formula, space group, experimental value, theory, formation energy [eV/atom]
Li5BiS4, R-3m, -, r2SCAN+rVV10, -1.23
Na2Ag2Sn, Fdd2, -, r2SCAN, -0.14
La3BiFe4O12, Pm, -, r2SCAN+U, -2.51
Cs2Rb5In2Br9, Amm2, -, r2SCAN+rVV10, -1.64
NaAuCd, Pnma, -, r2SCAN, -0.32
YCuS2, P21/c, -, PBE, -1.39
β-As2Te3, -, As2Te3 (C2/m): formation enthalpy -9 kcal/mol (298 K), PBE, 0.00
V3Fe3B2C, P-62m, -, PBE, -0.45
Ba5Nb2O9(O2), C2, -, r2SCAN, -2.96
ordered RaZr0.5Ti0.5O3, P4mm, -, r2SCANh, -3.42
Mn2CrNbO6, R3, -, r2SCAN+U, -2.48
K2MnSe2, Ibam, -, HSE06, -1.27
Sr2MgUO6, I4/m, -, PBE, -3.03
Cs2SnIrO6, P-3m1, -, r2SCAN, -1.30
PaRh6GaAs3, P-6m2, -, r2SCAN, -0.71
Gd2CrO4, Cmce, -, r2SCAN+U, -3.24